* DyCoSn₂ [P4/nmm]: r2SCAN+rVV10 bulk modulus 84 GPa
* MnAl2Si [P42nm], (100) surface, no spin: DFT (r2SCAN) surface energy 1.8 J/m²
* Cu2MgSnTe4 [I-42m], (001) surface: the study of adsorption in HSE06 (starting from r2SCAN+rVV10's structures) (remark: at this coverage) adsorption energy of H by HSE06 1.20 eV
* Cs₁₂Pb₁₁HgBr₂₄Cl₁₂ [C2/m]: HSEsol energy of formation -1.4 eV per atom